DFT results

When an O atom (bonded to 1 In and 2 Zn; 3.94 Å from the defect) at interstitial H (charge +1; as a hydroxyl; nearest metals Ga at 2.4 Å, Ga at 2.6 Å, In at 2.8 Å, Zn at 3.1 Å and In at 3.3 Å) in amorphous In-Ga-Zn oxide (In:Ga:Zn = 1:1:2) is calculated with HSE06 on r2SCAN geometries (remark: such values missed their lab check; a learned potential made the glass), the C_Q(¹⁷O) is 4.02 MHz.
When the H–N complex (H(i)–N(i)) in 4H-SiC (4H polytype, charge +1, spin 1/2, about Cs symmetry, nucleus: Si with 1 N at 1.75 Å and 3 C at 1.84 to 1.88 Å, 1.75 Å from the atom with the most spin) is calculated with hybrid DFT (HSE06), the spin-up minus spin-down electron count in the atom's Voronoi cell is -0.002 electrons, the s-projected spin magnetization within the atom's PAW sphere is -0.002 electrons, the net p-electron spin within the atom's projector augmented-wave sphere is -0.006 electrons and the d-orbital spin population in the atom's PAW sphere is 0.005 electrons.
We ran harmonic transition-state theory on RPBE//rev-vdW-DF2 on the reaction Al(CH3CH(CH2)CH3)2(hfac)* → Al(CH3CH(CH2)CH3)2* + hfac* on Al-terminated θ-CuAl2(001) (hfac: hexafluoroacetylacetonate) (remark: DFT didn't follow the whole path) and found that its base-10 logarithm of the forward reaction rate constant in s⁻¹ at 200 °C is 6.2, its base-10 logarithm of the forward reaction rate constant in s⁻¹ at 300 °C is 7.6, its base-10 logarithm of the forward reaction rate constant in s⁻¹ at 400 °C is 8.6 and its common logarithm of the reaction probability per molecule striking the surface from the gas at 300 °C is -9.3.
We ran PBE0-D3(BJ) on r2SCAN+rVV10 geometries on one triplet O2 molecule in SiO2 in non-crystalline form (remark: not checked against measurements; a learned potential made the glass; the search can miss sites where the gas takes an electron or reacts) and found that its median Ea for permeation (highest transition state on the easiest route through the glass vs. the free gas, n = 5 cells) is 0.66 eV and its median diffusion activation energy ED (5 cells, maximum along the most favourable pathway through the glass, measured from the most stable site) is 0.89 eV.
When gaseous NiI(NH2) (name: amidoiodonickel) is calculated with binary-encounter-Bethe (BEB) theory on Hartree-Fock orbitals with an ωB97M-V threshold (remark: not checked against measurements; Hartree-Fock's electronic state may differ from DFT's), the rate coefficient for ionization by electron impact (Maxwell–Boltzmann distribution, k_BT_e = 2 eV) is 6.9e-16 m³/s, the rate coefficient for ionization by electron impact (Maxwell–Boltzmann distribution, k_BT_e = 3 eV) is 4.5e-15 m³/s, the rate coefficient for ionization by electron impact (Maxwell–Boltzmann distribution, k_BT_e = 5 eV) is 2.3e-14 m³/s and the rate coefficient for ionization by electron impact (Maxwell–Boltzmann distribution, k_BT_e = 10 eV) is 9.6e-14 m³/s.
When the gas-phase ion-pair formation e⁻ + AlH2(OSiH3) → AlH2⁺ + SiH3O⁻ + e⁻ is calculated with PBE0-D3(BJ)//ωB97X-D3(BJ) (remark: not checked against measurements), the Eth (thermochemical, 0 K) is 9.70 eV.
When an O atom (neighbours Ga at 1.90 Å (which has 3 O), Ga at 1.91 Å (4 O), Ga at 1.93 Å (4 O); 2.35 Å from the defect) at an O vacancy (charge +1; the missing O was bonded to 1 In, 1 Ga and 1 Zn; nearest metals Ga at 1.7 Å, Zn at 1.9 Å, In at 2.3 Å, Ga at 2.8 Å and Ga at 3.3 Å) in amorphous InGaZnO4 of low density (5.53 g/cm³) is calculated with DFT (r2SCAN) (remark: a learned potential made the glass; this form is never the stable one in HSE06), the s-projected atomic spin population (PAW sphere) is 0.006 electrons and the α minus β p-electron population in the atom's PAW sphere is 0.060 electrons.
We ran CCSD(T)//PBE0-D3(BJ) on the gas-phase reaction YCp3 + NH3 → YCp2(NH2) + CpH (remark: not checked against measurements; the saddle lies below the separated products; the barrier from the reactants' complex may be much higher) and found that its ΔH‡ (298 K), one step, relative to separated reactants is 66.8 kJ mol⁻¹.
When the Langmuir–Hinshelwood step cyclo[C(CHCH2)CHCHCHCHCH](a) + O(a) → cyclo[C(CHCH)CHCHCHCHCH](a) + OH(a) over Mo(110) is calculated with harmonic transition-state theory on rev-vdW-DF2 (remark: this method missed its lab check on barriers), the base-10 logarithm of the per-site forward rate constant in s⁻¹ at 200 °C and unit coverages is -0.3, the base-10 logarithm of the per-site forward rate constant in s⁻¹ at 300 °C and unit coverages is 2.0, the base-10 logarithm of the per-site forward rate constant in s⁻¹ at 400 °C and unit coverages is 3.7 and the lg(k_rev/s⁻¹) at 300 °C, site-normalised, unit coverages is 8.9.
When a substrate-free HfO2 film with a thickness of 6 cation layers, cut parallel to the (001) plane of the polar Pca21 crystal (polar axis c, with 2 × (OH⁻ added on the positive face and H⁺ added on the negative face) per 26 Å² cell, faces named by its polarization as cut) is calculated with one-shot HSE06 on r2SCAN+rVV10 orbitals and geometries (remark: not checked against measurements; the film left that phase as it relaxed, and what it became depends on the search; rough, as the bare film leaves this phase), the H2O adsorption energy per pair of charges placed on the faces, relative to the clean slab (negative if exothermic) is -1.851 eV.
We ran DFT (r2SCAN) on substitutional Ru on the Ta site in amorphous Ru50Ta50 (mean value over the sites sampled) (remark: not checked against measurements; a learned potential made the glass; only 1 site gave a value; sites were chosen for an easy hop of the host's atom) and found that its solute–vacancy binding energy for an adjacent Ta vacancy (positive = attraction) is -0.03 eV.
We ran B2GP-PLYP-D3(BJ)//ωB97X-D3(BJ) on the gas-phase dissociative electron attachment e⁻ + GeMe2Cl2 → GeMeCl2 + CH3⁻ (remark: not checked against measurements) and found that its Eth (thermochemical, 0 K) is 3.40 eV.
We ran DD-r2SCAN on the Sb–Cl complex (Sb(Si)–Cl(i)) in diamond cubic Si (spin magnetic moments of 1 and 0 μB in charge states +1 and 0, respectively, metastable in charge state 0) (remark: one charge is never the lowest (negative U); the pair isn't bound at some charges; such values missed their lab check) and found that its Franck–Condon relaxation energy in charge state +1 after a vertical transition from charge state 0 is 0.28 eV and its Franck–Condon relaxation energy in charge state 0 after a vertical transition from charge state +1 is 0.24 eV.
We ran r2SCAN+rVV10//rev-vdW-DF2 on the reaction Ti(HN(CH3)2)(NH2)(Cp)* → Ti(NH2)(Cp)* + HN(CH3)2* on N/Ti-terminated TiN(100) (remark: the same calculation in rev-vdW-DF2 missed its lab check) and found that its forward activation barrier from the adsorbed reactant is 0.26 eV.
When monoclinic P21/c Hf0.5Zr0.5O2 doped with 6.25% Ti on the cation sites (lattice-matched to the polar phase's (111) plane under -1% biaxial strain, own minimum-energy orientation, cation disorder from a single Hf15Zr15Ti2O64 SQS) is calculated with r2SCAN+rVV10 (remark: not checked against measurements; the monoclinic phase is strongly distorted), the min(apc, bpc, cpc) is 5.040 Å, the bpc (apc ≤ bpc ≤ cpc) is 5.151 Å and the long-axis lattice parameter of the pseudocubic cell is 5.364 Å.
When Ru migration by the interstitial mechanism in HfN [Fm-3m] is calculated with DFT (r2SCAN) (remark: not checked against measurements; sensitive to the numerical settings), the 3D migration barrier is 0.33 eV, the transition-state solution energy of Ru, highest saddle, vs. elemental bulk Ru is 9.46 eV and the direct interstitial hopping barrier (no intermediate substitutional configuration) is 0.19 eV.